MgZnC [P4₂/mmc, no. 131]; hybrid DFT (HSE06); volume 12 Å³/atom
Mn3AuN [P-4m2]; DFT (PBEsol); volume 12 Å³/atom
TaNbCo4Mo2 [P-4m2], +1.5% biaxial strain in the (001) plane; DFT (PBEsol); volume 13 Å³/atom
LuTaS₄ [P2/m, no. 10]; r2SCAN+D3(BJ)+SOC; volume 22 Å³/atom
Co₅Ni [Cmmm, no. 65]; DFT (r2SCAN); volume 11 Å³/atom
La2BiTe [Cmme]; vdW-DF3-opt2; volume 35 Å³/atom
FeNiF₆ [R3̄, no. 148]; MS-PBEl; volume 13 Å³/atom
Cd₄HgSe₅ [I4/mmm, no. 139]; DFT (r2SCAN); volume 23 Å³/atom
ZnSnGeO₅ [C2/c, no. 15]; DFT (PBEsol); volume 13 Å³/atom
ZrCo₂Sb₂ [P3̄m1, no. 164], P = 1.5 GPa; AM05; volume 18 Å³/atom
Ba₃Ga₂Ge₂ [Immm, no. 71]; DFT (PBEsol); volume 30 Å³/atom
CsTlCu₂F₄ [I222, no. 23]; DFT (PBEsol); volume 20 Å³/atom